SnIrTh (#129) by DFT (r2SCAN) -> energy of formation -0.66 eV/atom
Ti<sub>3</sub>ZrH<sub>4</sub> (#65) by DFT (r2SCAN) -> energy of formation -0.42 eV/atom
BiBrF<sub>2</sub> (#39) by r2SCAN+rVV10 -> energy of formation -1.79 eV/atom
Ir<sub>2</sub>Rh<sub>6</sub>Sc (#71) by DFT (r2SCAN) -> energy of formation -0.24 eV/atom